{"compound": "BeZnSnGeP4", "space_group": "I-4, No. 82", "system": "+2.25% [001]/[110] shear strain", "method": "LDA", "average electron effective mass [m₀]": 0.44}
{"compound": "GaInPSb", "space_group": "Pmm2, No. 25", "system": "biaxially strained by +2% in the (001) plane, cell otherwise fixed", "method": "r2SCAN0", "remark": "doubtful: the run may have ended in a false, metastable or unconverged electronic or spin state", "calculated energy band gap [eV]": 0.26}
{"compound": "YTiO3", "space_group": "P63/mmc, No. 194", "system": "constrained to the YScO3 lattice", "method": "PBE", "density of states within about 0.2 eV of the Fermi energy [states/eV per atom]": 0.578, "spin polarization P close to the Fermi level [%]": 51.58, "maximum local spin moment [μ_B]": 0.206, "observed": "unstrained YTiO3 (Pnma): ordered moment = 0.77 μB (powder, for Ti, low temperature, neutron diffraction)"}
{"compound": "Mg2VF8", "space_group": "I-42m", "method": "PBE+U", "net spin moment [μB/atom]": 0.09}
{"compound": "Mg3CdO4", "space_group": "Pm-3m", "method": "PBEsol", "calculated energy band gap [eV]": 1.00}
{"compound": "BiAsPI", "space_group": "P3m1", "method": "PET-OMAD-S (machine-learned potential)", "remark": "doubtful: it includes the strain energy of another functional's geometry", "ΔHf [eV atom⁻¹]": -0.01}
{"compound": "Sn3ZnO4", "space_group": "R3m, No. 160", "system": "at a pressure of 0.5 GPa", "method": "LDA", "average electron effective mass [m₀]": 0.64}
{"compound": "TiPt2PdSi4", "space_group": "Pm, No. 6", "system": "(001) in-plane biaxial strain of -1.5%", "method": "AM05", "density of states within about 0.2 eV of the Fermi energy [states/eV per atom]": 0.571}
{"compound": "TaNbO5", "space_group": "Pmc21, No. 26", "system": "uniaxially strained by +1.5% along [010]", "method": "PBE", "energy relative to the unstrained structure [meV atom⁻¹]": 0.191, "uniaxial tensile stress (negative in compression) [GPa]": 0.396}
{"compound": "In2AlSb3", "space_group": "Imm2", "system": "on the lattice of Ga2AlSb3", "method": "PBEsol", "lowest zone-center optical phonon frequency (negative if imaginary) [cm^-1]": 21.87}
{"compound": "CoGa2", "space_group": "P4/mmm", "method": "WC", "calculated energy band gap [eV]": 0.00}
{"compound": "Hf3InN4", "space_group": "Pm-3m, No. 221", "method": "PBEsol", "ΔHf [eV atom⁻¹]": -1.25}
{"compound": "ZrTiSiGe", "space_group": "Pm, No. 6", "system": "uniaxially strained by -0.8% along [010]", "method": "PBEsol", "density of states within about 0.4 eV of the Fermi energy [states/eV per atom]": 0.407, "energy relative to the unstrained structure [meV atom⁻¹]": 0.607, "uniaxial tensile stress (negative in compression) [GPa]": -1.425}
{"compound": "CuAlGeSe4", "space_group": "I-4, No. 82", "system": "(100) in-plane biaxial strain of +2%", "method": "vdW-DF-C09", "directionally averaged hole effective mass (harmonic mean) [m₀]": 0.278}
{"compound": "Co3NiSi4", "space_group": "R3", "system": "-1.5% uniaxial strain along [1-100]", "method": "GFN1-xTB (tight binding)", "energy relative to the unstrained structure [meV atom⁻¹]": 1.307, "uniaxial tensile stress (negative in compression) [GPa]": -2.354}
{"compound": "CdBi2Se4", "system": "free-standing 2D crystal", "method": "r2SCAN", "in-plane ⟨Y2D⟩ [N/m]": 86.76}